When SrBa₂F₆ [Fm-3m] is calculated with r²SCAN+U, the net moment is 0.00 μB/atom.
When Cu2MgO4 [P-1] is calculated with r²SCAN, the density is 4.58 g/cm³, the energy above competing phases is 63 meV/atom, the cohesive energy is 4.21 eV/atom and the states at Fermi level is 0.04 per eV per atom.
When Ni₄VAs₂ [P4₂/mnm] is calculated with r²SCAN, the density is 8.12 g/cm³, the energy above competing phases is 64 meV/atom, the cohesive energy is 4.41 eV/atom and the states at Fermi level is 0.63 per eV per atom.
When OsLi₃O₄ [P2/c] is calculated with r²SCAN, the density is 6.33 g/cm³, the energy above competing phases is -37 meV/atom and the cohesive energy is 4.82 eV/atom.
We ran r²SCAN+rVV10 on PtYBr [P4/nmm] and found that its density is 8.66 g/cm³, its energy above competing phases is 152 meV/atom, its cohesive energy is 5.47 eV/atom and its states at Fermi level is 0.51 per eV per atom.
When CuLiGe [P6₃/mmc] is calculated with r²SCAN, the net moment is 0.00 μB/atom.
When LiSc4Sn4 [P21/c] is calculated with PBE, the energy of formation is -0.58 eV/atom.
We ran r²SCAN+rVV10 on alpha-BeI₂ and found that its density is 4.28 g/cm³, its energy above competing phases is 13 meV/atom and its cohesive energy is 2.90 eV/atom. Experiment gives it a density of 4.325 g/cm³ (orthorhombic, 298 K). Experiment gives BeI2 (phase not stated) a cohesive energy of 2.52 eV per atom (heats of formation).
We ran r²SCAN+rVV10 on TlF₂ [P2₁/c] and found that its shear modulus is 14 GPa and its Young's modulus is 37 GPa.
We ran PBE on LiAlC [Pnma] (compare: mixture) and found that its volume in PBE is 10.15 Å³ per atom and its formation energy in PBE is -0.135 eV per atom.
When V₂CsO₅ [Pna2₁] is calculated with r²SCAN+U (remark: the magnetic order is undecided), the net moment is 0.12 μB/atom.
We ran r²SCAN on ZnCdZr [P6₃/mmc] (remark: the magnetic order is undecided) and found that its largest atomic moment is 0.16 μB, its magnetisation is 0.06 T, its size of the spin polarisation at Fermi level is 13 % and its lead of parallel spins over the best other order is 3.1 meV per magnetic atom.
We ran r²SCAN on MnLi₃PS [I2₁2₁2₁] and found that its net moment is 0.00 μB/atom.
We ran r²SCAN on CuFeP [P4/nmm] and found that its density is 6.92 g/cm³, its energy above competing phases is 114 meV/atom, its cohesive energy is 4.17 eV/atom and its states at Fermi level is 0.20 per eV per atom.
When PBrCl3 [P21] is calculated with r²SCAN+D4, the energy of formation is -0.69 eV/atom.
We ran r²SCAN on Ni2MnSn [P4/mmm] and found that its largest atomic moment is 3.88 μB, its magnetisation is 0.97 T, its size of the spin polarisation at Fermi level is 13 % and its lead of parallel spins over the best other order is 10 meV per magnetic atom. Measurements on Ni2MnSn (full Heusler, Fm-3m) find a saturation magnetisation of 0.754 T (approximate value).